First-principles data

Hf₄CN₃ in C2/m, #12, ordered C2/m structure with 38% unlike-atom pairs / AM05 (remark: doubtful: it includes the strain energy of another functional's geometry) / energy relative to the C2/m order with 46% unlike pairs 7.165 meV/atom
ordered Sc₀.₇₅In₀.₂₅N in C2/m, #12, ordered C2/m structure with 42% unlike-atom pairs / DFT-PBE / energy relative to the C2/m order with 46% unlike pairs 4.573 meV/atom